Simulation summary

r2SCAN predicts that C on Si's site next to interstitial H in α-quartz SiO2 in P3221 (charge +1, C1 symmetry) has a hydrogen–oxygen bond distance in the defect center of 0.969 Å, a H...O separation between the hydrogen of the defect and the closest acceptor it points towards of 2.182 Å, a mean separation of the defect's carbon atom from 3 neighbouring oxygen atoms of 1.280 Å and a net integrated spin magnetization of 0 Bohr magnetons.